compound, symmetry, system, functional, remark, result, expt.
C, Fd-3m, -, PBEsol, -, average lattice thermal conductivity at 300 K 2386 W/m·K; average lattice thermal conductivity of the isotopically pure crystal at 300 K 3301 W/m·K, thermal conductivity 2000 W/(m K) (diamond)
B31 NiSi, -, uniaxial strain ∥ [100]: -1%, r²SCAN, -, DOS within ~0.2 eV of E_F 0.230 states/eV per atom; energy difference ΔE with respect to the unstrained lattice 0.715 meV atom⁻¹; uniaxial stress σ (positive in tension) -1.737 GPa, -
CdZn2HgSTe3, Amm2, -, PET-OMat-S (machine-learned potential), -, volume per atom 30.3 Å³ per atom, -
Zr2Si3C5, Imm2, -, HSE06, doubtful: it includes the strain energy of another functional's geometry, formation enthalpy -0.17 eV/atom, -
Sr4Te2BrCl3, Cm, -, PBEsol, -, volume per atom 31.7 Å³ per atom, -
MnP-type WP, Pnma, uniaxial strain ∥ [100]: +2%, HSEsol, -, DOS within ~0.2 eV of E_F 0.292 states/eV per atom, -
GaAl2P2N, Imm2, -, PBEsol on HSE06 bands + SOC, -, "electron mobility averaged over all directions at 300 K 620.5 cm²/Vs; hole mobility at 300 K averaged over x, y and z 111.4 cm²/Vs", -
rock-salt ScN, Fm-3m, "(110) biaxial strain, ε = +1.5%", optB88-vdW, -, lowest zone-center optical phonon frequency (negative if imaginary) 236.5 cm⁻¹, -
YInGaAlN4, Pm, -, LDA, -, volume per atom 13.2 Å³ per atom, -
Pb3SSe2, I4/mmm, -, r²SCAN, -, volume per atom 28.6 Å³ per atom, -
Ti3PtN, Pm-3m, -, HSE06, -, DOS within ~0.2 eV of E_F 0.274 states/eV per atom; shear modulus (VRH average) 131.2 GPa; VRH Young's modulus 330.0 GPa; c11 448.0 GPa; c12 117.3 GPa; c44 112.3 GPa, -
InAl3Se4, P63mc, -, HSE06+D3(BJ), -, theoretical VBM–CBM gap 1.60 eV, -
LuSc2AlN4, R3m, -, EV93, -, electron effective mass 0.27 mₑ, -
SrLaCdIn, F-43m, -, PET-MAD-S 1.6 (machine-learned potential), -, formation enthalpy -0.49 eV/atom, -
ordered Ca0.25Sr0.75S, P4/mmm, -, M11-L, -, hole eff. mass (directional harmonic avg.) 0.646 mₑ, -
GeBiTe3, R-3, uniaxial strain ∥ [1-100]: +4.5%, PET-OMat-S+D3(BJ) (machine-learned potential), without LO-TO splitting, highest optical phonon frequency at Γ 278 cm⁻¹, -